Computed values

Crystal	Theory	Mean net atomic charge of Zr from Bader analysis [e]	Mean net atomic charge of H from Bader analysis [e]
gamma-ZrH	r2SCAN meta-GGA	0.90	-0.89